DFT results

| Crystal | Symmetry | System | Functional | Remark | Isotropic ¹¹⁹Sn hyperfine coupling constant A_iso [MHz] | Axial component b of the tin-119 hyperfine tensor (A∥ = A_iso + 2b) [MHz] |
|---|---|---|---|---|---|---|
| rutile O₂Sn | P4₂/mnm | point defect Ca_Sn, charge 0, spin 1, about C2v symmetry, nucleus: Sn with 6 O at 1.99 to 2.08 Å, 4.78 Å from the atom with the most spin, mean of 2 alike | HSE06 | the isotropic part lacks core polarization | 6.24 | 0.10 |
| wurtzite AlN | - | point defect Sn_Al, charge 0, spin 1/2, about Cs symmetry, nucleus: Sn with 4 N at 2.10 to 2.16 Å, part of the defect and with the most spin | DD-PBE0 on HSE06 geometries | this charge is never the stable one; the isotropic part lacks core polarization | -10711 | -110 |
| Si-I | - | nearest-neighbor Sn_Si–Pt_Si pair, charge -1, spin 1/2, about C1 symmetry, nucleus: Sn with 3 Si at 2.55 to 2.56 Å and 1 Pt at 2.56 Å, part of the defect, 2.56 Å from the atom with the most spin | HSE06 | sensitive to the k-mesh; the isotropic part lacks core polarization | 102 | -2.06 |
| zinc blende GeSi | F4̄3m | nearest-neighbor V_Si–Sn_Ge pair, an ordered alloy, charge +1, spin 1/2, about Cs symmetry, nucleus: Sn with 3 Si at 2.68 to 2.71 Å, part of the defect, 3.21 Å from the atom with the most spin | DD-PBE0 on HSE06 geometries | sensitive to the k-mesh; rough, as it's sensitive to the k-mesh; the isotropic part lacks core polarization | 94.5 | 5.87 |
| monoclinic HfO₂ | P2₁/c | nearest-neighbor Sn_Hf–La_Hf pair, charge 0, spin 1/2, about C1 symmetry, nucleus: Sn with 6 O at 2.00 to 2.13 Å, part of the defect, 2.79 Å from the atom with the most spin | PBEsol on HSE06 geometries | the isotropic part lacks core polarization | 70.9 | 2.31 |